DFT results

crystal & case & theory & remark & result \\
\hline
Si(100)-(2×1), with one NH2 and one H on each dimer, and every NH2 on the same side of the row & reaction NH2* + aniline → NHPh* + NH3 (surface group's replacement), 1.18 nm² cell & r2SCAN+rVV10 & - & TS bond length of the new H-N bond 1.23 Å; TS bond length of the new Si-N bond 2.15 Å; saddle-point distance R(N···H) of the bond broken in the reaction 1.35 Å; saddle-point distance R(Si···N) of the bond broken in the reaction 1.91 Å; lower bound on the magnitude of the TS imaginary frequency 1247 1/cm \\
amorphous Si$_3$N$_4$ with surface densities of 4.3 NH$_2$ and 4.3 NH per nm² & reaction NH2* + ethanedithiol → C2H5S2* + NH3 (ethanedithiol = 1,2-ethanedithiol), 1.16 nm² of surface per supercell & r2SCAN+rVV10 & one patch of a glass that a learned potential made; the saddle covers only part of the step; the slab has a lower form & d$_{TS}$(H–N) of the bond formed in the reaction 1.02 Å; d$_{TS}$(Si–S) of the bond formed in the reaction 2.72 Å; S–H separation at the saddle point for the bond that breaks 2.52 Å; Si–N separation at the saddle point for the bond that breaks 1.87 Å; lower bound on ν$_{imag}$ of the transition state 82 1/cm; ΔE$_{ZPE}$ of the transition state with respect to the isolated reactants 0.12 eV \\
hydroxylated β-Ga2O3(010), with 5.8 terminal OH and 5.8 bridging OH per nm² & reaction O-H* + Sn(tBu)(NMe2)3 → O-Sn(tBu)(NMe2)2* + HNMe2 (first ligand exchange), 1.37 nm² cell & r2SCAN+rVV10 & other bonds change too & d(H–N) at the TS (bond formed) 1.35 Å; d(Sn–O) at the TS (bond formed) 3.32 Å; transition-state interatomic distance of the O–H bond broken in the reaction 1.15 Å; transition-state interatomic distance of the Sn–N bond broken in the reaction 2.13 Å; lower bound on ν$_{imag}$ at the transition state 240 1/cm \\
OH-terminated amorphous InGaZnO$_4$ (6.9 OH/nm²) & reaction O-Ta(NtBu)(NEt2)2* + H2O → O-Ta(NtBu)(NEt2)(OH)* + HNEt2 (co-reactant's ligand exchange; following O-H* + Ta(NtBu)(NEt2)3 → O-Ta(NtBu)(NEt2)2* + HNEt2; the grafted Ta is bonded to two O of the surface), slab model with a 1.16 nm² lateral cell & r2SCAN+rVV10 & one patch of a glass that a learned potential made; the reference surface relaxed to a lower form & d(H–N) at the TS (bond formed) 1.37 Å; d(Ta–O) at the TS (bond formed) 2.33 Å; transition-state interatomic distance of the O–H bond broken in the reaction 1.17 Å; transition-state interatomic distance of the Ta–N bond broken in the reaction 2.18 Å; lower bound on ν$_{imag}$ at the transition state 842 1/cm \\
TiN(100) (clean surface) & reaction Hf(OiPr)4 → C12H27HfO4* + H* (by C-H scission, with the H going to the surface's N; Hf(OiPr)4 = tetraisopropoxohafnium), 1.78 nm² of surface per supercell & r2SCAN+rVV10 & - & d$_{TS}$(H–N) of the bond formed in the reaction 1.22 Å; C–H separation at the saddle point for the bond that breaks 1.55 Å; lower bound on ν$_{imag}$ of the transition state 1058 1/cm \\
a-Al$_2$O$_3$ with a surface OH coverage of 7.2 per nm² & reaction O-H* + Ti(NMe2)4 → O-Ti(NMe2)3* + HNMe2 (Ti(NMe2)4 = tetrakis(dimethylamido)titanium), 1.11 nm² of surface per supercell & r2SCAN+rVV10 & one patch of a glass that a learned potential made; other bonds change too; the slab has a lower form & d$_{TS}$(H–N) of the bond formed in the reaction 1.66 Å; d$_{TS}$(Ti–O) of the bond formed in the reaction 2.34 Å; O–H separation at the saddle point for the bond that breaks 1.01 Å; Ti–N separation at the saddle point for the bond that breaks 1.98 Å; lower bound on ν$_{imag}$ of the transition state 208 1/cm; ΔE$_{ZPE}$ of the transition state with respect to the isolated reactants 0.09 eV \\
α-cristobalite SiO$_2$(101) terminated by 4.9 non-geminal single silanol groups per nm² & reaction O-Hf(NEtMe)3* + HCOOH → O-Hf(NEtMe)2(O2CH)* + HNEtMe (co-reactant's ligand exchange; following O-H* + Hf(NEtMe)4 → O-Hf(NEtMe)3* + HNEtMe; the grafted Hf is bonded to one O and one OH of the surface), slab model with a 1.63 nm² lateral cell & r2SCAN+rVV10 & the saddle may be that of another motion & d(H–N) at the TS (bond formed) 1.59 Å; d(Hf–O) at the TS (bond formed) 3.39 Å; transition-state interatomic distance of the O–H bond broken in the reaction 1.05 Å; transition-state interatomic distance of the Hf–N bond broken in the reaction 2.13 Å; lower bound on ν$_{imag}$ at the transition state 40 1/cm \\
OH-covered wurtzite CoO(0001) (5.7 bridging OH/nm²) as a model for the native oxide on Co & reaction O-H* + Hf(NEtMe)4 → O-Hf(NEtMe)3* + HNEtMe (Hf(NEtMe)4 = tetrakis(ethylmethylamido)hafnium), 1.40 nm² of surface per supercell & r2SCAN+rVV10 & - & d$_{TS}$(H–N) of the bond formed in the reaction 1.57 Å; d$_{TS}$(Hf–O) of the bond formed in the reaction 2.19 Å; O–H separation at the saddle point for the bond that breaks 1.07 Å; Hf–N separation at the saddle point for the bond that breaks 2.25 Å; lower bound on ν$_{imag}$ of the transition state 141 1/cm; ΔE$_{ZPE}$ of the transition state with respect to the isolated reactants 0.03 eV \\
Cu2O(100) with 5.6 bridging OH per nm² (a model of copper's native oxide) & reaction O-H* + SiMe2(NMe2)2 → O-SiMe2(NMe2)* + HNMe2 (SiMe2(NMe2)2 = bis(dimethylamino)dimethylsilane), 1.43 nm² cell & r2SCAN+rVV10 & - & d$_{TS}$(H–N) of the bond formed in the reaction 1.04 Å; d$_{TS}$(Si–O) of the bond formed in the reaction 2.31 Å; O–H separation at the saddle point for the bond that breaks 1.78 Å; Si–N separation at the saddle point for the bond that breaks 1.91 Å; lower bound on ν$_{imag}$ of the transition state 112 1/cm; ΔE$_{ZPE}$ of the transition state with respect to the isolated reactants 0.10 eV \\
hydroxylated m-ZrO$_2$($\bar{1}$11) with 4.5 bridging OH groups per nm² & reaction O-Zr(NMe2)3* + H2O → O-Zr(NMe2)2(OH)* + HNMe2 (co-reactant's ligand exchange; following O-H* + Zr(NMe2)4 → O-Zr(NMe2)3* + HNMe2; the grafted Zr is bonded to two O of the surface), slab model with a 1.33 nm² lateral cell & r2SCAN+rVV10 & - & d(H–N) at the TS (bond formed) 1.43 Å; d(Zr–O) at the TS (bond formed) 2.36 Å; transition-state interatomic distance of the O–H bond broken in the reaction 1.10 Å; transition-state interatomic distance of the Zr–N bond broken in the reaction 2.28 Å; lower bound on ν$_{imag}$ at the transition state 353 1/cm \\
OH-terminated amorphous Ta$_2$O$_5$ (4.7 OH/nm²) & reaction O-Hf(NEtMe)3* + H2O → O-Hf(NEtMe)2(OH)* + HNEtMe (co-reactant's ligand exchange; following O-H* + Hf(NEtMe)4 → O-Hf(NEtMe)3* + HNEtMe; the grafted Hf is bonded to one O and one OH of the surface), slab model with a 1.27 nm² lateral cell & r2SCAN+rVV10 & one patch of a glass that a learned potential made & d(H–N) at the TS (bond formed) 1.47 Å; d(Hf–O) at the TS (bond formed) 2.27 Å; transition-state interatomic distance of the O–H bond broken in the reaction 1.11 Å; transition-state interatomic distance of the Hf–N bond broken in the reaction 2.24 Å; lower bound on ν$_{imag}$ at the transition state 485 1/cm \\
hydroxylated hexagonal La2O3(0001), with 10.0 OH per nm² & reaction O-H* + Hf(NEtMe)4 → O-Hf(NEtMe)3* + HNEtMe (first ligand exchange), 1.20 nm² cell & r2SCAN+rVV10 & crowded by its periodic images & d(H–N) at the TS (bond formed) 1.33 Å; d(Hf–O) at the TS (bond formed) 2.20 Å; transition-state interatomic distance of the O–H bond broken in the reaction 1.17 Å; transition-state interatomic distance of the Hf–N bond broken in the reaction 2.41 Å; lower bound on ν$_{imag}$ at the transition state 800 1/cm \\
(0001)-oriented 4H-SiC whose topmost Si atoms each carry one OH & reaction O-H* + SiMe3(NMe2) → O-SiMe3* + HNMe2 (SiMe3(NMe2) = (dimethylamino)trimethylsilane), 0.98 nm² of surface per supercell & r2SCAN+rVV10 & on the hexagonally stacked one of this polytype's two terraces & d$_{TS}$(H–N) of the bond formed in the reaction 1.02 Å; d$_{TS}$(Si–O) of the bond formed in the reaction 1.87 Å; O–H separation at the saddle point for the bond that breaks 1.88 Å; Si–N separation at the saddle point for the bond that breaks 2.08 Å; lower bound on ν$_{imag}$ of the transition state 61 1/cm; ΔE$_{ZPE}$ of the transition state with respect to the isolated reactants 0.23 eV \\
Ru(0001) surface, no adsorbates or surface termination groups & reaction NMe2* + H* → HNMe2 (ligand's removal by adsorbed hydrogen; following HNMe2 → NMe2* + H*), slab model with a 1.01 nm² lateral cell & r2SCAN+rVV10 & - & d(H–N) at the TS (bond formed) 1.58 Å; TS bond length r(H–Ru), shortest of 3 bonds broken in the reaction 2.01 Å; length of the longest of 3 scissile H–Ru bonds in the TS geometry 2.03 Å; transition-state interatomic distance of the N–Ru bond broken in the reaction, smaller of two values 2.05 Å; transition-state interatomic distance of the N–Ru bond broken in the reaction, larger of two values 3.57 Å; lower bound on ν$_{imag}$ at the transition state 1170 1/cm \\
hydroxylated m-HfO$_2$(001) with 7.6 bridging OH groups per nm² & reaction O-H* + (O)2Hf(NEtMe)2* → (O)3Hf(NEtMe)* + HNEtMe (later ligand exchange; following O-H* + Hf(NEtMe)4 → O-Hf(NEtMe)3* + HNEtMe and then O-H* + O-Hf(NEtMe)3* → (O)2Hf(NEtMe)2* + HNEtMe; the grafted Hf is bonded to three O of the surface), slab model with a 1.06 nm² lateral cell & r2SCAN+rVV10 & - & d(H–N) at the TS (bond formed) 1.51 Å; d(Hf–O) at the TS (bond formed) 2.12 Å; transition-state interatomic distance of the O–H bond broken in the reaction 1.10 Å; transition-state interatomic distance of the Hf–N bond broken in the reaction, smaller of two values 2.21 Å; transition-state interatomic distance of the Hf–N bond broken in the reaction, larger of two values 4.45 Å; lower bound on ν$_{imag}$ at the transition state 572 1/cm \\
bare (111) face of copper & reaction C4H4N* + H2O → pyrrole + OH* at a full inhibitor layer of pyrrole (bound by pyrrole → C4H4N* + ½ H2; 4.0 per nm²), 1.48 nm² of surface per supercell & r2SCAN+rVV10 & - & d$_{TS}$(H–N) of the bond formed in the reaction 1.20 Å; O–H separation at the saddle point for the bond that breaks 1.28 Å; C-Cu interatomic distance at the TS geometry (shorter of two bonds broken in the reaction) 2.33 Å; longer of the two scissile C–Cu bond lengths in the TS geometry 2.80 Å; N–Cu separation at the saddle point for the bond that breaks 3.39 Å; lower bound on ν$_{imag}$ of the transition state 602 1/cm \\
hydroxylated wurtzite ZnO(0001) with 5.6 bridging OH/nm² & reaction O-H* + Zr(NMe2)4 → O-Zr(NMe2)3* + HNMe2 (first ligand exchange), slab model with a 1.08 nm² lateral cell & r2SCAN+rVV10 & other bonds change too; the polar slab has an unscreened field & d(H–N) at the TS (bond formed) 1.39 Å; d(Zr–O) at the TS (bond formed) 2.10 Å; transition-state interatomic distance of the O–H bond broken in the reaction 1.15 Å; transition-state interatomic distance of the Zr–N bond broken in the reaction 2.35 Å; lower bound on ν$_{imag}$ at the transition state 828 1/cm \\
bare Mo(110) & reaction N2H4 → NHNH2* + H* (dissociative adsorption), 1.12 nm² cell & r2SCAN+rVV10 & - & transition-state interatomic distance of the H–N bond broken in the reaction 1.30 Å; lower bound on ν$_{imag}$ at the transition state 1254 1/cm \\
GaN(10$\bar{1}$0) with full NH$_2$ coverage of the surface Ga sites and full H coverage of the surface N sites (one per site) & reaction N-H* + SiMe3(NMe2) → N-SiMe3* + HNMe2 (first ligand exchange), slab model with a 0.99 nm² lateral cell & r2SCAN+rVV10 & - & d(H–N) at the TS (bond formed) 1.17 Å; d(Si–N) at the TS (bond formed) 2.22 Å; transition-state interatomic distance of the N–H bond broken in the reaction 1.42 Å; transition-state interatomic distance of the Si–N bond broken in the reaction 1.93 Å; lower bound on ν$_{imag}$ at the transition state 741 1/cm \\